Q: What does DFT-r2SCAN give for Rh5PdZn6 [Cmmm, No. 65]?
A: The electrons per atom (filled shells, Rh 4d) is 8.7, the band centre from the Fermi level (filled shells, Rh 4d) is -1.91 eV, the electrons per atom (filled shells, Pd 4d) is 9.5, the band centre from the Fermi level (filled shells, Pd 4d) is -3.01 eV, the electrons per atom (filled shells, Zn 3d) is 10 and the band centre from the Fermi level (filled shells, Zn 3d) is -6.76 eV.

Task: estimate the r²SCAN+U result for PuHfF7 [P21].
Answer: electrons per atom (filled shells, Pu 6d) 0.8, band centre from the valence band top (filled shells, Pu 6d) -6.17 eV, electrons per atom (filled shells, Pu 5f) 5.1, band centre from the valence band top (filled shells, Pu 5f) -0.52 eV, electrons per atom (filled shells, Hf 5d) 1.4 and band centre from the valence band top (filled shells, Hf 5d) -6.67 eV

Q: What does DFT-r2SCAN give for In5Te [Cmmm, No. 65]?
A: The electrons per atom (filled shells, In 5s) is 1.4, the band centre from the Fermi level (filled shells, In 5s) is -4.47 eV, the electrons per atom (filled shells, In 5p) is 1.6, the band centre from the Fermi level (filled shells, In 5p) is -3.63 eV, the electrons per atom (filled shells, Te 5s) is 1.8 and the band centre from the Fermi level (filled shells, Te 5s) is -11.23 eV.

Q: What does DFT-r2SCAN give for ZnP2N4 [R-3, No. 148]?
A: The electrons per atom (filled shells, Zn 3d) is 9.9, the band centre from the valence band top (filled shells, Zn 3d) is -5.35 eV, the electrons per atom (filled shells, P 3p) is 1.4, the band centre from the valence band top (filled shells, P 3p) is -7.23 eV, the electrons per atom (filled shells, N 2p) is 4.5 and the band centre from the valence band top (filled shells, N 2p) is -3.87 eV.

Task: estimate the DFT-r2SCAN result for BiAlO3 [Pcca, No. 54].
Answer: electrons per atom (filled shells, Bi 6s) 1.7, band centre from the valence band top (filled shells, Bi 6s) -8.24 eV, electrons per atom (filled shells, Bi 6p) 1.4, band centre from the valence band top (filled shells, Bi 6p) -3.87 eV, electrons per atom (filled shells, Al 3p) 0.7 and band centre from the valence band top (filled shells, Al 3p) -3.95 eV

Task: estimate the DFT-r2SCAN result for Mn7PtN2 [P4/mmm, No. 123].
Answer: electrons per atom (filled shells, Mn 3d) 5.5, band centre from the Fermi level (filled shells, Mn 3d) -3.44 eV, electrons per atom (filled shells, Pt 5d) 9.1, band centre from the Fermi level (filled shells, Pt 5d) -3.61 eV, electrons per atom (filled shells, N 2p) 4.4 and band centre from the Fermi level (filled shells, N 2p) -6.35 eV

Task: estimate the DFT-r2SCAN result for La2Ni4PtAs3 [P-4m2, No. 115].
Answer: electrons per atom (filled shells, La 5d) 2.3, band centre from the Fermi level (filled shells, La 5d) -2.99 eV, electrons per atom (filled shells, La 4f) 0.2, band centre from the Fermi level (filled shells, La 4f) -2.04 eV, electrons per atom (filled shells, Ni 3d) 8.9 and band centre from the Fermi level (filled shells, Ni 3d) -1.83 eV

Q: What does DFT-r2SCAN give for VPd5Cu2 [I4/mmm, No. 139]?
A: The electrons per atom (filled shells, V 3d) is 3.6, the band centre from the Fermi level (filled shells, V 3d) is -2.06 eV, the electrons per atom (filled shells, Pd 4d) is 9.4, the band centre from the Fermi level (filled shells, Pd 4d) is -2.99 eV, the electrons per atom (filled shells, Cu 3d) is 9.8 and the band centre from the Fermi level (filled shells, Cu 3d) is -2.24 eV.

Task: estimate the r²SCAN+rVV10 result for K2AgZnCl5 [Cmc21, No. 36].
Answer: electrons per atom (filled shells, K 3p) 6.0, band centre from the valence band top (filled shells, K 3p) -12.27 eV, electrons per atom (filled shells, Ag 4d) 9.9, band centre from the valence band top (filled shells, Ag 4d) -1.61 eV, electrons per atom (filled shells, Zn 3d) 10 and band centre from the valence band top (filled shells, Zn 3d) -6.53 eV

Task: estimate the DFT-r2SCAN result for Fe2Rh9Zn [P4/mmm, No. 123].
Answer: electrons per atom (filled shells, Fe 3d) 6.4, band centre from the Fermi level (filled shells, Fe 3d) -3.66 eV, electrons per atom (filled shells, Rh 4d) 8.3, band centre from the Fermi level (filled shells, Rh 4d) -2.77 eV, electrons per atom (filled shells, Zn 3d) 10 and band centre from the Fermi level (filled shells, Zn 3d) -7.10 eV

Q: What does DFT-r2SCAN give for Ac2HgO4 [C2/m, No. 12]?
A: The electrons per atom (filled shells, Hg 5d) is 9.6, the band centre from the valence band top (filled shells, Hg 5d) is -6.33 eV, the electrons per atom (filled shells, Ac 6d) is 1.1, the band centre from the valence band top (filled shells, Ac 6d) is -1.83 eV, the electrons per atom (filled shells, Ac 5f) is 0.4 and the band centre from the valence band top (filled shells, Ac 5f) is -1.30 eV.

Q: What does DFT-r2SCAN give for ScFe3Ge2 [P6/mmm, No. 191]?
A: The electrons per atom (filled shells, Ge 4p) is 3.2 and the band centre from the Fermi level (filled shells, Ge 4p) is -4.11 eV.

Q: What does DFT-r2SCAN give for TaV5Cr6 [Cmmm, No. 65]?
A: The electrons per atom (filled shells, Ta 5d) is 4.1, the band centre from the Fermi level (filled shells, Ta 5d) is -2.33 eV, the electrons per atom (filled shells, V 3d) is 3.9, the band centre from the Fermi level (filled shells, V 3d) is -1.54 eV, the electrons per atom (filled shells, Cr 3d) is 5.2 and the band centre from the Fermi level (filled shells, Cr 3d) is -1.63 eV.

Q: What does r²SCAN+U give for KCdCrF6 [P-31c, No. 163]?
A: The electrons per atom (filled shells, K 3p) is 6.0, the band centre from the valence band top (filled shells, K 3p) is -10.90 eV, the electrons per atom (filled shells, Cd 4d) is 10, the band centre from the valence band top (filled shells, Cd 4d) is -6.40 eV, the electrons per atom (filled shells, Cr 3d) is 3.8 and the band centre from the valence band top (filled shells, Cr 3d) is -1.89 eV.

Q: What does DFT-r2SCAN give for YSb3O9 [Cmcm]?
A: The electrons per atom (filled shells, O 2p) is 5.0 and the band centre from the valence band top (filled shells, O 2p) is -2.52 eV.

Q: What does DFT-r2SCAN give for Ba4RhAg2 [C2/m]?
A: The electrons per atom (filled shells, Ba 5p) is 6.0, the band centre from the Fermi level (filled shells, Ba 5p) is -14.10 eV, the electrons per atom (filled shells, Rh 4d) is 9.1, the band centre from the Fermi level (filled shells, Rh 4d) is -1.63 eV, the electrons per atom (filled shells, Ag 4d) is 9.9 and the band centre from the Fermi level (filled shells, Ag 4d) is -4.86 eV.

Q: What does DFT-r2SCAN give for SrPdP [P-6m2]?
A: The electrons per atom (filled shells, Pd 4d) is 9.4, the band centre from the Fermi level (filled shells, Pd 4d) is -3.17 eV, the electrons per atom (filled shells, P 3p) is 4.2 and the band centre from the Fermi level (filled shells, P 3p) is -2.71 eV.

Task: estimate the DFT-r2SCAN result for Sr2MgPd2 [Fdd2, No. 43].
Answer: electrons per atom (filled shells, Pd 4d) 9.7 and band centre from the Fermi level (filled shells, Pd 4d) -2.86 eV

Q: What does DFT-r2SCAN give for Ni2Pt3Ga3 [P63/mcm, No. 193]?
A: The electrons per atom (filled shells, Ga 4p) is 2.3 and the band centre from the Fermi level (filled shells, Ga 4p) is -4.65 eV.

Q: What does DFT-r2SCAN give for La4Co3C5 [C2/m, No. 12]?
A: The electrons per atom (filled shells, La 5d) is 2.0, the band centre from the Fermi level (filled shells, La 5d) is -2.57 eV, the electrons per atom (filled shells, La 4f) is 0.2, the band centre from the Fermi level (filled shells, La 4f) is -1.99 eV, the electrons per atom (filled shells, Co 3d) is 7.7 and the band centre from the Fermi level (filled shells, Co 3d) is -1.99 eV.

Q: What does DFT-r2SCAN give for Sc4RhPdCu2 [R-3m]?
A: The electrons per atom (filled shells, Cu 3d) is 9.7 and the band centre from the Fermi level (filled shells, Cu 3d) is -3.35 eV.

Task: estimate the DFT-r2SCAN result for Sr3N2 [Ia-3, No. 206].
Answer: electrons per atom (filled shells, N 2p) 4.8 and band centre from the valence band top (filled shells, N 2p) -0.61 eV

Task: estimate the r²SCAN+U result for LaMnCrO6 [P-31c, No. 163].
Answer: electrons per atom (filled shells, La 5d) 1.0, band centre from the valence band top (filled shells, La 5d) -3.42 eV, electrons per atom (filled shells, La 4f) 0.2, band centre from the valence band top (filled shells, La 4f) -2.31 eV, electrons per atom (filled shells, Mn 3d) 4.8 and band centre from the valence band top (filled shells, Mn 3d) -4.09 eV

Task: estimate the DFT-r2SCAN result for Tl2MgF4 [I4/mmm, No. 139].
Answer: electrons per atom (filled shells, Tl 6s) 1.8, band centre from the valence band top (filled shells, Tl 6s) -2.25 eV, electrons per atom (filled shells, Tl 6p) 0.5, band centre from the valence band top (filled shells, Tl 6p) -3.12 eV, electrons per atom (filled shells, F 2p) 5.7 and band centre from the valence band top (filled shells, F 2p) -2.71 eV